Q: What does r²SCAN give for Bi₂Sc₆SbS₃ (space group #12) (+0.8% uniaxial strain along [010])?
A: The volume is 21.8 Å³ per atom.

Task: estimate the r²SCAN result for BiCdRbF₆ (space group #149).
Answer: volume 20.6 Å³ per atom